DFT results

r2SCAN+rVV10 predicts that Tl2H2TeSe in P-1 (remark: doubtful: it includes the strain energy of another functional's geometry) has a mixing enthalpy with respect to P-1 TlHSe and P-1 TlHTe of 4.453 meV atom⁻¹.